Computed values

crystal	space group	functional	result
La2N3V	C2/c, No. 15	r²SCAN	field gradient Vzz (V) -4.17 ×10²¹ V/m²; field gradient's asymmetry (V) 0.58; quadrupole coupling size (V) 5.24 MHz; highest NQR line (V) 1.08 MHz
Sc2InP	R-3m	r²SCAN	field gradient Vzz (Sc) 0.48 ×10²¹ V/m²; field gradient's asymmetry (Sc) 0.00; quadrupole coupling size (Sc) 2.53 MHz; highest NQR line (Sc) 0.542 MHz; field gradient Vzz (In) -26.8 ×10²¹ V/m²; field gradient's asymmetry (In) 0.00
Au4Ca3Sr2	P21/c, No. 14	r²SCAN	field gradient Vzz (Sr) -1.64 ×10²¹ V/m²; field gradient's asymmetry (Sr) 0.82; quadrupole coupling size (Sr) 12.1 MHz; highest NQR line (Sr) 1.90 MHz
AlTh2	I4/mcm, No. 140	r²SCAN	field gradient Vzz (Th) -48.6 ×10²¹ V/m²; field gradient's asymmetry (Th) 0.35; quadrupole coupling size (Th) 3658 MHz; highest NQR line (Th) 1073 MHz; field gradient Vzz (Al) 1.24 ×10²¹ V/m²; field gradient's asymmetry (Al) 0.00
Ca2CoSn2	C2/m	r²SCAN	field gradient Vzz (Co) 3.29 ×10²¹ V/m²; field gradient's asymmetry (Co) 0.23; quadrupole coupling size (Co) 33.4 MHz; highest NQR line (Co) 7.11 MHz
BCu2H2LiO10P2	C2/c, No. 15	r2SCAN+U	field gradient Vzz (Li) 0.11 ×10²¹ V/m²; field gradient's asymmetry (Li) 0.82; quadrupole coupling size (Li) 0.106 MHz; highest NQR line (Li) 0.059 MHz; field gradient Vzz (Cu) -18.5 ×10²¹ V/m²; field gradient's asymmetry (Cu) 0.30
Ba2Sn3Zn6	P-62m, No. 189	r²SCAN	field gradient Vzz (Sn) -5.52 ×10²¹ V/m²; field gradient's asymmetry (Sn) 0.51
spinel MgGa2O4	Fd-3m	r²SCAN	field gradient Vzz (Mg) 0.00 ×10²¹ V/m²; field gradient Vzz (Ga) -2.11 ×10²¹ V/m²; field gradient's asymmetry (Ga) 0.00; quadrupole coupling size (Ga) 8.71 MHz; highest NQR line (Ga) 4.36 MHz; field gradient Vzz (O) -1.75 ×10²¹ V/m²
tetragonal chromium monoboride	I41/amd, No. 141	r²SCAN	field gradient Vzz (Cr) -0.92 ×10²¹ V/m²; field gradient's asymmetry (Cr) 0.80; quadrupole coupling size (Cr) 3.33 MHz; highest NQR line (Cr) 1.83 MHz; field gradient Vzz (B) -0.07 ×10²¹ V/m²; field gradient's asymmetry (B) 0.40
GeMnNb	Pnma, No. 62	r²SCAN	field gradient Vzz (Nb) -2.19 ×10²¹ V/m²; field gradient's asymmetry (Nb) 0.72; quadrupole coupling size (Nb) 17.0 MHz; highest NQR line (Nb) 2.71 MHz; field gradient Vzz (Mn) 1.79 ×10²¹ V/m²; field gradient's asymmetry (Mn) 0.42
C2Cs2O6Pd	C2/m, No. 12	r²SCAN	field gradient Vzz (Cs) -3.49 ×10²¹ V/m²; field gradient's asymmetry (Cs) 0.25; quadrupole coupling size (Cs) 0.290 MHz; highest NQR line (Cs) 0.062 MHz; field gradient Vzz (C) 2.91 ×10²¹ V/m²; field gradient's asymmetry (C) 0.41
CuLa2Te5Y	Cmc21, No. 36	r2SCAN+rVV10	field gradient Vzz (Y) -2.55 ×10²¹ V/m²; field gradient's asymmetry (Y) 0.27; field gradient Vzz (Cu) 2.72 ×10²¹ V/m²; field gradient's asymmetry (Cu) 0.00; quadrupole coupling size (Cu) 14.4 MHz; highest NQR line (Cu) 7.22 MHz